| Formula | System | Theory | Remark | E<sub>bind</sub> (> 0 if bound) relative to interstitial F 7.0 Å into amorphous InGaZnO<sub>4</sub>, E<sub>F</sub> at VBM (a-InGaZnO<sub>4</sub>) [eV] |
|---|---|---|---|---|
| aluminum on gallium's site with extra fluorine near the interface of amorphous SiO<sub>2</sub> on amorphous InGaZnO<sub>4</sub>, model 2 | 2.3 Å into the a-InGaZnO<sub>4</sub> from interface 1 | r2SCAN meta-GGA | one site in one model; includes a wider rearrangement of the stack; its depth differs with its charge; not checked against measurements | 0.11 |